Simulation summary

Calculations on hexagonal Al2 As2 Ba1 (P63/mmc, no. 194) with r²SCAN+rVV10 yield a formation enthalpy of -0.79 eV per atom.

Calculations on orthorhombic Ni1 Pt3 V1 W1 (Pmmn, no. 59) with r2SCAN meta-GGA yield a formation enthalpy of -0.40 eV per atom.

With r²SCAN+rVV10, we obtain for monoclinic Ba1 Nb3 Te3 (P21/m, no. 11) a formation enthalpy of -0.91 eV per atom.

Calculations on monoclinic Ga2 Hg3 S6 (P21, no. 4) with r2SCAN meta-GGA yield a formation enthalpy of -0.49 eV per atom.

With r²SCANh, we obtain for triclinic Al8 Cu16 Hg1 In8 S31 (P1, no. 1) a formation enthalpy of -0.80 eV per atom.

Calculations on orthorhombic Ir1 Pt1 Rh1 (Pmmn, no. 59) with r2SCAN meta-GGA yield a formation enthalpy of -0.02 eV per atom.

Calculations on Na4RuIr3Ge4 (P-4m2) with r2SCAN meta-GGA yield a formation enthalpy of -0.36 eV per atom.

Calculations on triclinic Cu9 O10 (P-1, no. 2) with r²SCAN+U+rVV10 yield a formation enthalpy of -0.70 eV per atom.

With r2SCAN meta-GGA, we obtain for orthorhombic In1 N3 Si2 (Cmc21, no. 36) a formation enthalpy of -0.67 eV per atom.

With r²SCAN+rVV10, we obtain for trigonal Bi2 Ca1 Zr1 (P-3m1, no. 164) a formation enthalpy of -0.72 eV per atom.

Calculations on monoclinic Co1 O12 Rb2 Te3 (C2/m, no. 12) with r²SCAN+U yield a formation enthalpy of -1.33 eV per atom.

Calculations on tetragonal Li1 Os4 Ta3 (I41/amd, no. 141) with r2SCAN meta-GGA yield a formation enthalpy of -0.37 eV per atom.

Calculations on monoclinic Be1 Mg1 P4 Si2 (P21, no. 4) with HSE06 hybrid DFT yield a formation enthalpy of -0.43 eV per atom.

With r²SCAN+U, we obtain for triclinic Ga3 Ni1 O16 V4 (P-1, no. 2) a formation enthalpy of -2.12 eV per atom.

With r²SCAN+rVV10, we obtain for tetragonal Ge2 O6 Ti1 (P42/mnm, no. 136) a formation enthalpy of -2.36 eV per atom.

With r2SCAN meta-GGA, we obtain for monoclinic Ir2 Pt1 Ti2 Zn1 (C2/m, no. 12) a formation enthalpy of -0.87 eV per atom.

With r2SCAN meta-GGA, we obtain for tetragonal Al3 Ba1 Li1 N4 (I4/m, no. 87) a formation enthalpy of -1.28 eV per atom.

Calculations on rhombohedral Cu1 Ge1 O3 (R-3, no. 148) with r²SCAN+U yield a formation enthalpy of -1.43 eV per atom.

Calculations on cubic Hg (Fm-3m, no. 225) with r²SCAN+rVV10 yield a formation enthalpy of 0.01 eV per atom.

Calculations on tetragonal Co1 Ir5 Mn1 V1 (P4/mmm, no. 123) with r2SCAN meta-GGA yield a formation enthalpy of -0.36 eV per atom.

Calculations on orthorhombic LaTiO3 (Pnma) with r2SCAN meta-GGA yield a formation enthalpy of -3.52 eV per atom.

Calculations on monoclinic Ca2 Li4 Mg1 N6 Si2 (C2/m, no. 12) with HSEsol yield a formation enthalpy of -1.11 eV per atom.

Calculations on tetragonal Ru1 Se1 Zr1 (P4/nmm, no. 129) with r2SCAN meta-GGA yield a formation enthalpy of -0.77 eV per atom.

Calculations on cubic Th1 V26 (Im-3m, no. 229) with r2SCAN meta-GGA yield a formation enthalpy of 0.03 eV per atom.